{"compound": "orthorhombic InErBa2S5", "space_group": "Cmc2_1", "method": "r2SCAN+rVV10 shifted to the HSE06 gap", "long-wavelength limit of the optical refractive index n∞": 2.31, "electronic contribution to the dielectric constant": 5.34, "index of refraction at 589 nm": 2.43, "long-wavelength Δn": 0.040, "double refraction for 589 nm light": 0.051, "Vd": 13}
{"compound": "monoclinic KGe2Se4", "space_group": "Cm", "method": "r2SCAN+rVV10 shifted to the HSE06 gap", "long-wavelength limit of the optical refractive index n∞": 2.47, "electronic contribution to the dielectric constant": 6.09, "index of refraction at 589 nm": 2.69, "long-wavelength Δn": 0.110, "double refraction for 589 nm light": 0.159, "direct absorption onset at α = 1 μm⁻¹ [eV]": 2.58}
{"compound": "orthorhombic ZrYbRbF7", "space_group": "Cmcm", "method": "r2SCAN shifted to the HSE06 gap", "long-wavelength limit of the optical refractive index n∞": 1.80, "electronic contribution to the dielectric constant": 3.24, "index of refraction at 589 nm": 2.15, "long-wavelength Δn": 0.433, "double refraction for 589 nm light": 0.623, "direct absorption onset at α = 1 μm⁻¹ [eV]": 1.78}
{"compound": "monoclinic C10H9BrRu", "space_group": "P2_1/m", "method": "r2SCAN+rVV10 shifted to the HSE06 gap", "long-wavelength limit of the optical refractive index n∞": 1.89, "electronic contribution to the dielectric constant": 3.56, "index of refraction at 589 nm": 1.92, "long-wavelength Δn": 0.240, "double refraction for 589 nm light": 0.280, "Vd": 33}
{"compound": "orthorhombic EuICl", "space_group": "Pnma", "method": "r2SCAN+rVV10 shifted to the HSE06 gap", "long-wavelength limit of the optical refractive index n∞": 2.00, "electronic contribution to the dielectric constant": 3.99, "index of refraction at 589 nm": 2.05, "long-wavelength Δn": 0.030, "double refraction for 589 nm light": 0.035, "Vd": 25}
{"compound": "orthorhombic BiFeSe3O9", "space_group": "P2_12_12_1", "method": "r2SCAN+U shifted to the HSE06 gap", "long-wavelength limit of the optical refractive index n∞": 1.99, "electronic contribution to the dielectric constant": 3.97, "index of refraction at 589 nm": 2.06, "long-wavelength Δn": 0.048, "double refraction for 589 nm light": 0.054, "Vd": 21}
{"compound": "trigonal La2H2ICl3", "space_group": "P3m1", "method": "r2SCAN+rVV10 shifted to the HSE06 gap", "long-wavelength limit of the optical refractive index n∞": 2.01, "electronic contribution to the dielectric constant": 4.06, "index of refraction at 589 nm": 2.07, "long-wavelength Δn": 0.096, "double refraction for 589 nm light": 0.108, "Vd": 25}
{"compound": "trigonal NiCd2Rb3F9", "space_group": "P-3m1", "method": "r2SCAN+U shifted to the HSE06 gap", "long-wavelength limit of the optical refractive index n∞": 1.52, "electronic contribution to the dielectric constant": 2.32, "index of refraction at 589 nm": 1.53, "long-wavelength Δn": 0.001, "double refraction for 589 nm light": 0.001, "Vd": 72}